{"formula": "amorphous ternary oxide containing indium and gallium in a mole ratio of 1 to 2", "case": "In atom (bonded to 6 O; 3.59 Å from the defect) at an O vacancy holding one H (charge +1; as H on metal; the missing O was bonded to 1 In and 2 Ga; nearest metals Ga at 1.8 Å, Ga at 1.9 Å, In at 2.1 Å, Ga at 3.0 Å and Ga at 3.3 Å)", "xc": "LAK on r2SCAN geometries", "remark": "such values missed their lab check, which had only other elements; a learned potential made the glass", "C_Q (e²qQ/h) of ¹¹⁵In [MHz]": -219}
{"formula": "amorphous In-Ga-Zn oxide (In:Ga:Zn = 2:3:1)", "case": "In atom (bonded to 7 O; to 6 O without the defect; 4.00 Å from the defect) at interstitial H (charge -1; as H on metal; nearest metals Ga at 1.9 Å, In at 1.9 Å, Ga at 3.0 Å, Ga at 3.2 Å and Ga at 3.3 Å)", "xc": "r²SCAN", "remark": "such values missed their lab check, which had only other elements; a learned potential made the glass; usually not the lowest form at this charge", "C_Q (e²qQ/h) of ¹¹⁵In [MHz]": -147, "electric-field-gradient (EFG) asymmetry η": 0.89}
{"formula": "non-crystalline InGaZnO4 formed by cooling at 3 kelvin per picosecond", "case": "In atom (with a share of the trapped electrons; neighbours O at 2.12, 2.22, 2.27 and 2.33 Å; nearest metal In at 2.86 Å; 1.78 Å from the defect) at an O vacancy holding one H (charge -1; as H on metal; the missing O was bonded to 2 In and 1 Zn; nearest metals In at 1.8 Å, In at 1.9 Å, Zn at 2.2 Å, Ga at 3.3 Å and Zn at 3.5 Å)", "xc": "LAK on r2SCAN geometries", "remark": "such values missed their lab check, which had only other elements; a learned potential made the glass; it may ionize in a larger cell; metals trap two of the electrons, and in HSE06 such forms are almost never as stable as charge +1", "C_Q (e²qQ/h) of ¹¹⁵In [MHz]": -211, "electric-field-gradient (EFG) asymmetry η": 0.58}
{"formula": "amorphous ternary oxide containing indium and zinc in a mole ratio of 5 to 1", "case": "In atom (bonded to 5 O; to 6 O without the defect; 2.20 Å from the defect) at an O vacancy (charge +2; the missing O was bonded to 3 In and 1 Zn; nearest metals In at 2.2 Å, In at 2.3 Å, Zn at 2.7 Å, In at 2.7 Å and In at 3.4 Å)", "xc": "HSE06 on r2SCAN geometries", "remark": "such values missed their lab check, which had only other elements; a learned potential made the glass", "C_Q (e²qQ/h) of ¹¹⁵In [MHz]": -204}
{"formula": "amorphous multicomponent oxide with In, Ga and Zn cations in a mole ratio of 3:1:1", "case": "In atom (with a share of the trapped electrons; neighbours O at 2.08, 2.26 and 2.45 Å; H at 2.03 Å; nearest metal Ga at 2.71 Å; 1.5 Å from the defect) at an O vacancy with one H 2.7 Å away (charge -1; as H on metal; the missing O was bonded to 2 In and 1 Ga; the metals nearest to the vacant site are In at 1.5 Å, Ga at 1.7 Å, In at 2.9 Å, Zn at 3.2 Å and In at 3.3 Å)", "xc": "HSE06 on r2SCAN geometries", "remark": "such values missed their lab check, which had only other elements; a learned potential made the glass; metals trap two of the electrons, and in HSE06 such forms are almost never as stable as charge +1; includes a lasting rearrangement of the glass", "C_Q (e²qQ/h) of ¹¹⁵In [MHz]": -539, "electric-field-gradient (EFG) asymmetry η": 0.42}
{"formula": "amorphous ternary oxide containing indium and gallium in a mole ratio of 2 to 1", "case": "In atom (bonded to 5 O; 3.83 Å from the defect) at an O vacancy (charge +2; the missing O was bonded to 2 In and 1 Ga; nearest metals Ga at 2.1 Å, In at 2.3 Å, In at 2.4 Å, In at 3.4 Å and In at 3.6 Å)", "xc": "r²SCAN", "remark": "such values missed their lab check, which had only other elements; a learned potential made the glass", "C_Q (e²qQ/h) of ¹¹⁵In [MHz]": -183, "electric-field-gradient (EFG) asymmetry η": 0.81}
{"formula": "amorphous ternary oxide containing indium and gallium in a mole ratio of 3 to 1", "case": "In atom (bonded to 5 O; 2.68 Å from the defect) at interstitial H (charge +1; as a hydroxyl; nearest metals In at 2.7 Å, In at 2.7 Å, In at 2.8 Å, Ga at 3.1 Å and In at 3.5 Å)", "xc": "LAK on r2SCAN geometries", "remark": "such values missed their lab check, which had only other elements; a learned potential made the glass", "C_Q (e²qQ/h) of ¹¹⁵In [MHz]": 120}
{"formula": "amorphous In-Ga-Zn oxide (In:Ga:Zn = 4:1:1)", "case": "In atom (bonded to 5 O; 2.14 Å from the defect) at an O vacancy with one H 3.5 Å away (charge -1; as H on metal; the missing O was bonded to 2 In and 1 Ga; the metals nearest to the vacant site are In at 1.7 Å, In at 1.8 Å, In at 2.1 Å, In at 3.0 Å and In at 3.6 Å)", "xc": "r²SCAN", "remark": "such values missed their lab check, which had only other elements; a learned potential made the glass; it may ionize in a larger cell; metals trap two of the electrons, and in HSE06 such forms are almost never as stable as charge +1", "C_Q (e²qQ/h) of ¹¹⁵In [MHz]": -201, "electric-field-gradient (EFG) asymmetry η": 0.76}
{"formula": "amorphous multicomponent oxide with In, Ga and Zn cations in a mole ratio of 2:1:2", "case": "In atom (bonded to 5 O; 2.25 Å from the defect) at an O vacancy (charge +2; the missing O was bonded to 3 In and 1 Zn; nearest metals Zn at 2.0 Å, In at 2.2 Å, In at 2.6 Å, Zn at 2.8 Å and In at 3.2 Å)", "xc": "LAK on r2SCAN geometries", "remark": "such values missed their lab check, which had only other elements; a learned potential made the glass", "C_Q (e²qQ/h) of ¹¹⁵In [MHz]": 213}
{"formula": "amorphous multicomponent oxide with In, Ga and Zn cations in a mole ratio of 10:1:1", "case": "In atom (bonded to 6 O; 3.85 Å from the defect) at an O vacancy (charge +2; the missing O was bonded to 4 In; nearest metals In at 2.3 Å, In at 2.5 Å, In at 2.5 Å, In at 3.1 Å and In at 3.6 Å)", "xc": "HSE06 on r2SCAN geometries", "remark": "such values missed their lab check, which had only other elements; a learned potential made the glass", "C_Q (e²qQ/h) of ¹¹⁵In [MHz]": 99}
{"formula": "amorphous In-Zn oxide (In:Zn = 2:1)", "case": "In atom (bonded to 6 O; 2.80 Å from the defect) at interstitial H (charge +1; as a hydroxyl; nearest metals Zn at 2.4 Å, In at 2.6 Å, In at 2.8 Å, In at 2.8 Å and In at 3.4 Å)", "xc": "HSE06 on r2SCAN geometries", "remark": "such values missed their lab check, which had only other elements; a learned potential made the glass; includes a lasting rearrangement of the glass", "C_Q (e²qQ/h) of ¹¹⁵In [MHz]": -276}
{"formula": "amorphous ternary oxide containing indium and gallium in a mole ratio of 1 to 5", "case": "In atom (bonded to 6 O; 3.99 Å from the defect) at an O vacancy (charge +2; the missing O was bonded to 3 Ga; nearest metals Ga at 1.7 Å, Ga at 2.1 Å, Ga at 2.2 Å, Ga at 2.5 Å and Ga at 3.3 Å)", "xc": "r²SCAN", "remark": "such values missed their lab check, which had only other elements; a learned potential made the glass", "C_Q (e²qQ/h) of ¹¹⁵In [MHz]": -235, "electric-field-gradient (EFG) asymmetry η": 0.50}
{"formula": "amorphous ternary oxide containing indium and zinc in a mole ratio of 1 to 1", "case": "In atom (bonded to 5 O; 3.79 Å from the defect) at an O vacancy holding one H (charge -1; as H on metal; the missing O was bonded to 1 In and 2 Zn; nearest metals Zn at 1.7 Å, Zn at 1.9 Å, In at 2.1 Å, Zn at 3.3 Å and Zn at 3.5 Å)", "xc": "LAK on r2SCAN geometries", "remark": "such values missed their lab check, which had only other elements; a learned potential made the glass; it may ionize in a larger cell; metals trap two of the electrons, and in HSE06 such forms are almost never as stable as charge +1", "C_Q (e²qQ/h) of ¹¹⁵In [MHz]": -149}
{"formula": "amorphous In2O3", "case": "In atom (neighbours O at 2.05, 2.12, 2.16, 2.18 and 2.20 Å; nearest metal In at 3.17 Å; 2.13 Å from the defect) at an O vacancy (charge +2; the missing O was bonded to 4 In; nearest metals In at 2.1 Å, In at 2.1 Å, In at 2.6 Å, In at 3.0 Å and In at 3.5 Å)", "xc": "r²SCAN", "remark": "such values missed their lab check, which had only other elements; a learned potential made the glass", "C_Q (e²qQ/h) of ¹¹⁵In [MHz]": 205, "electric-field-gradient (EFG) asymmetry η": 0.83}
{"formula": "amorphous In-Zn oxide (In:Zn = 1:2)", "case": "In atom (bonded to 5 O; to 6 O without the defect; 2.81 Å from the defect) at interstitial H (charge +1; as a hydroxyl; nearest metals Zn at 2.5 Å, Zn at 2.5 Å, Zn at 2.7 Å, Zn at 2.7 Å and In at 2.8 Å)", "xc": "HSE06 on r2SCAN geometries", "remark": "such values missed their lab check, which had only other elements; a learned potential made the glass; the sign means little, as η is near 1", "C_Q (e²qQ/h) of ¹¹⁵In [MHz]": 317}
{"formula": "amorphous multicomponent oxide with In, Ga and Zn cations in a mole ratio of 3:2:1", "case": "In atom (bonded to 4 O and 1 H; to 6 O without the defect; 1.88 Å from the defect) at an O vacancy holding two H (charge 0; as two H on metals; the missing O was bonded to 3 In and 1 Ga; nearest metals In at 2.1 Å, Ga at 2.2 Å, In at 2.4 Å, In at 2.4 Å and Ga at 3.7 Å)", "xc": "LAK on r2SCAN geometries", "remark": "such values missed their lab check, which had only other elements; a learned potential made the glass", "C_Q (e²qQ/h) of ¹¹⁵In [MHz]": 338}
{"formula": "amorphous In-Zn oxide (In:Zn = 1:3)", "case": "In atom (bonded to 5 O; 3.95 Å from the defect) at interstitial H (charge -1; as H on metal; nearest metals Zn at 1.7 Å, In at 1.9 Å, Zn at 2.2 Å, In at 2.5 Å and Zn at 2.9 Å)", "xc": "r²SCAN", "remark": "such values missed their lab check, which had only other elements; a learned potential made the glass; usually not the lowest form at this charge", "C_Q (e²qQ/h) of ¹¹⁵In [MHz]": 176, "electric-field-gradient (EFG) asymmetry η": 0.82}
{"formula": "amorphous multicomponent oxide with In, Ga and Zn cations in a mole ratio of 1:4:1", "case": "In atom (bonded to 6 O; 3.96 Å from the defect) at an O vacancy (charge 0; the missing O was bonded to 2 Ga; nearest metals Ga at 1.7 Å, Ga at 1.7 Å, Zn at 2.7 Å, Ga at 2.9 Å and Zn at 3.1 Å)", "xc": "LAK on r2SCAN geometries", "remark": "such values missed their lab check, which had only other elements; a learned potential made the glass", "C_Q (e²qQ/h) of ¹¹⁵In [MHz]": 254}
{"formula": "amorphous ternary oxide containing indium and gallium in a mole ratio of 1 to 1", "case": "In atom (bonded to 5 O; 3.76 Å from the defect) at an O vacancy holding one H (charge -1; as H on metal; the missing O was bonded to 1 In and 3 Ga; nearest metals In at 1.5 Å, Ga at 1.7 Å, Ga at 2.1 Å, Ga at 2.7 Å and Ga at 3.0 Å)", "xc": "LAK on r2SCAN geometries", "remark": "such values missed their lab check, which had only other elements; a learned potential made the glass; metals trap two of the electrons, and in HSE06 such forms are almost never as stable as charge +1; includes a lasting rearrangement of the glass", "C_Q (e²qQ/h) of ¹¹⁵In [MHz]": -104}